Calculated properties

* BeInAlTe₂Se₂ (space group C2): DFT-PBEsol average bond length from Se to its 3 closest atoms 2.432 angstrom, average bond length from Te to its 3 closest atoms 2.614 angstrom
* WMo₂STe₂Se₃ (space group Cm): r2SCAN+rVV10 average bond length from Se to its 3 closest atoms 2.532 angstrom, average bond length from Te to its 3 closest atoms 2.712 angstrom
* ordered SnS₁.₅Se₀.₅ (space group C2/m): r2SCAN+D3(BJ) average bond length from Se to its 3 closest atoms 2.682 angstrom
* ordered NbSe₀.₅S₁.₅ (space group Cm): r2SCAN+D3(BJ) average bond length from Se to its 3 closest atoms 2.607 angstrom, average bond length from S to its 3 closest atoms 2.471 angstrom
* SbScSeSTe (space group Cm): r2SCAN+D3(BJ) average bond length from Se to its 3 closest atoms 2.695 angstrom, average bond length from S to its 3 closest atoms 2.618 angstrom
* WAlSe₂S₂ (space group Cmmm): DFT-r2SCAN average bond length from Se to its 3 closest atoms 2.580 angstrom
* Hf₃TaS₆Se₂ (space group C2/m): r2SCAN+D3(BJ) average bond length from Se to its 3 closest atoms 2.642 angstrom
* BiSbSSe2 (space group C2/m): r2SCAN+D3(BJ) average bond length from Se to its 3 closest atoms 2.920 angstrom
* Ti3Se2S4 (space group C2/m): r2SCAN+D3(BJ) average bond length from Se to its 3 closest atoms 2.544 angstrom, average bond length from S to its 3 closest atoms 2.416 angstrom
* ordered CsAuZnTe₁.₅Se₀.₅ (space group Cm): DFT-HSE06 average bond length from Se to its 3 closest atoms 2.484 angstrom, average bond length from Te to its 3 closest atoms 2.667 angstrom
* Hf2ZrSnSe2S6 (space group Cm): r2SCAN+rVV10 average bond length from Se to its 3 closest atoms 2.687 angstrom, average bond length from S to its 3 closest atoms 2.563 angstrom
* ordered Mo₀.₅W₀.₅Se₁.₇₅S₀.₂₅ (space group Cm): r2SCAN+D3(BJ) average bond length from Se to its 3 closest atoms 2.526 angstrom, average bond length from S to its 3 closest atoms 2.409 angstrom
* La₃Tl₃Se₂STe₃ (space group Cm): DFT-r2SCAN average bond length from Se to its 3 closest atoms 3.020 angstrom, average bond length from S to its 3 closest atoms 2.873 angstrom
* TaPt₂S₃TeSe₂ (space group Cm): r2SCAN+D3(BJ) average bond length from Se to its 3 closest atoms 2.587 angstrom, average bond length from Te to its 3 closest atoms 2.670 angstrom
* ordered W₀.₅Mo₀.₅Te₁.₂₅Se₀.₇₅ (space group Pm): r2SCAN+rVV10 average bond length from Se to its 3 closest atoms 2.540 angstrom, average bond length from Te to its 3 closest atoms 2.718 angstrom
* Au₂CdSiSe₃Te (space group Cm): DFT-HSE06 average bond length from Se to its 3 closest atoms 2.477 angstrom
* Sc2Se3 (space group P21/m): DFT-r2SCAN average bond length from Se to its 3 closest atoms 2.681 angstrom
* ordered Sn₂Se₁.₅S₁.₅ (space group P2/m): r2SCAN+D3(BJ) average bond length from Se to its 3 closest atoms 2.770 angstrom, average bond length from S to its 3 closest atoms 2.692 angstrom
* MgGa₂Te₃Se (space group P1): DFT-PBEsol average bond length from Se to its 3 closest atoms 2.491 angstrom
* FrAgCu₂Se₂ (space group C2/m): DFT-r2SCAN average bond length from Se to its 3 closest atoms 2.364 angstrom
* Bi2InTe3SeCl (space group Cm): DFT-PBEsol average bond length from Se to its 3 closest atoms 2.817 angstrom, average bond length from Te to its 3 closest atoms 2.987 angstrom
* ZnIn₃PTeSe₃ (space group P1): DFT-HSE06 average bond length from Se to its 3 closest atoms 2.597 angstrom
* TiSe₃ (space group P2₁/m): r2SCAN+D3(BJ) average bond length from Se to its 3 closest atoms 2.568 angstrom
* Cs₃Bi₃SeS₅ (space group Cm): DFT-r2SCAN average bond length from Se to its 3 closest atoms 2.971 angstrom, average bond length from S to its 3 closest atoms 2.868 angstrom
* Al₂SeSCl₂ (space group P1̄): HSE06+D3 average bond length from Se to its 3 closest atoms 2.426 angstrom
* ordered Sc₂Se₂.₅S₀.₅ (space group Pm): DFT-r2SCAN average bond length from Se to its 3 closest atoms 2.681 angstrom, average bond length from S to its 3 closest atoms 2.560 angstrom
* ordered WSe₀.₂₅S₀.₇₅Te (space group Cm): r2SCAN+D3(BJ) average bond length from Se to its 3 closest atoms 2.527 angstrom, average bond length from S to its 3 closest atoms 2.406 angstrom
* TlSeO3F (space group P21/m): DFT-r2SCAN average bond length from Se to its 3 closest atoms 1.714 angstrom
* BeAl₂TeSe₃ (space group P1): DFT-r2SCAN average bond length from Se to its 3 closest atoms 2.369 angstrom
* BiSb3S4Se2 (space group Cm): r2SCAN+D3(BJ) average bond length from Se to its 3 closest atoms 2.784 angstrom
* ordered Sn₀.₅Ge₀.₅Se₀.₇₅Te₀.₂₅ (space group Pm): r2SCAN+rVV10 average bond length from Se to its 3 closest atoms 2.665 angstrom